r2SCAN+rVV10 predicts that the reaction Zn-O + H2S → Zn-SH + H-O of one molecule with one Zn-O bond in InGaZnO4 glass (at one 1.97 Å bond picked for a low transition state and for a low product, with the attacked Zn bonded to 4 O, and the leaving O to 2 Zn and 2 In at angles of 84°, 113° and 166° to the bond, in the product) (remark: a learned potential made the glass; other bonds change too; the attacked bond doesn't fully break) has a distance from the attacked Zn to the leaving O of 2.17 Å, a distance from the attacked Zn to the molecule's S of 2.61 Å, a distance from the molecule's S to the transferred H of 2.86 Å and a distance from the leaving O to the transferred H of 0.99 Å.